Calculated properties

1. β-Si3N4 (P63/m), B on Si's site next to C on Si's site, charge 0, spin 1/2, about C1 symmetry, nucleus: N with 2 Si at 1.72 Å, with the most spin: DD-PBE0 on HSE06 geometries ¹⁴N isotropic hyperfine coupling constant 23.8 MHz, b(¹⁴N) in A∥ = a + 2b 37.4 MHz, ¹⁴N nuclear quadrupole coupling constant 5.17 MHz, atomic spin population (Voronoi partitioning) 0.783 electrons
2. sinoite (Si2N2O), N vacancy, charge +2, spin 1/2, about C1 symmetry, nucleus: N with 3 Si at 1.68 to 1.75 Å, 3.21 Å from the atom with the most spin: r²SCAN on HSE06 geometries (remark: this charge is never the stable one; in a test radical the isotropic part was over 25% off the all-electron value) ¹⁴N isotropic hyperfine coupling constant 12.9 MHz, b(¹⁴N) in A∥ = a + 2b 5.25 MHz
3. hexagonal GaN, Mn substitutional on Ga, charge -1, spin 5/2, about C3v symmetry, nucleus: N with 4 Ga at 1.95 to 1.96 Å, 3.23 Å from the atom with the most spin: PBEsol on HSE06 geometries ¹⁴N isotropic hyperfine coupling constant 0.89 MHz, b(¹⁴N) in A∥ = a + 2b 0.18 MHz, ¹⁴N nuclear quadrupole coupling constant 0.04 MHz, atomic spin population (Voronoi partitioning) 0.011 electrons
4. alpha-quartz SiO2 (P3221), N on O's site, charge 0, spin 1/2, about C1 symmetry, nucleus: N with 2 Si at 1.70 to 1.71 Å, part of the defect and with the most spin: hybrid DFT (HSE06) ¹⁴N isotropic hyperfine coupling constant 23.2 MHz, b(¹⁴N) in A∥ = a + 2b 39.9 MHz, ¹⁴N nuclear quadrupole coupling constant 5.88 MHz, EFG asymmetry (Vxx − Vyy)/Vzz 0.57, atomic spin population (Voronoi partitioning) 0.880 electrons, s-orbital spin population in the atom's PAW sphere 0.019 electrons
5. wurtzite AlN (P6_3mc), C substitutional on Al, charge +2, spin 1/2, about Cs symmetry, nucleus: N with 4 Al at 1.87 to 1.91 Å, 2.89 Å from the atom with the most spin, mean of 2 alike: PBEsol on HSE06 geometries ¹⁴N isotropic hyperfine coupling constant 2.34 MHz, b(¹⁴N) in A∥ = a + 2b 3.02 MHz, ¹⁴N nuclear quadrupole coupling constant 0.20 MHz, atomic spin population (Voronoi partitioning) 0.056 electrons
6. monoclinic ZrO2 (P2_1/c), N-H pair (N_{O}–H_{i}), charge -1, spin 1/2, on the O site with 3 Zr at a mean 2.09 Å, about C1 symmetry, nucleus: N with 1 H at 1.03 Å and 3 Zr at 2.11 to 2.20 Å, part of the defect, 2.17 Å from the atom with the most spin: hybrid DFT (HSE06) (remark: this charge is never the stable one) ¹⁴N isotropic hyperfine coupling constant -0.78 MHz, b(¹⁴N) in A∥ = a + 2b -0.11 MHz, ¹⁴N nuclear quadrupole coupling constant 2.69 MHz, EFG asymmetry (Vxx − Vyy)/Vzz 0.14, atomic spin population (Voronoi partitioning) 0.004 electrons, atomic p spin population ρp (PAW sphere) -0.004 electrons